Computed values

With r²SCAN, we obtain for RuGe$_2$ (space group C2/m, no. 12) a second-order elastic constant C$_{44}$ of 101 GPa, a second-order elastic constant C$_{55}$ of 123 GPa, a second-order elastic constant C$_{66}$ of 83.4 GPa, a second-order elastic constant C$_{15}$ of -10.6 GPa, a second-order elastic constant C$_{25}$ of -22.8 GPa and a second-order elastic constant C$_{35}$ of -11.6 GPa.
Calculations on LaRhZn (space group P-62m, no. 189) with r²SCAN yield a bare plasma frequency ω$_{pl}$ of 3.42 eV, a root-mean-square Fermi velocity of 4.56 ×10⁵ m/s, a resistivity–mean free path product (ρλ) of 20.7 ×10⁻¹⁶ Ω m², a plasma frequency along the direction where it is lowest of 3.29 eV, a plasma frequency along the direction where it is highest of 3.68 eV and a resistivity × MFP along the best axis of 18.9 ×10⁻¹⁶ Ω m².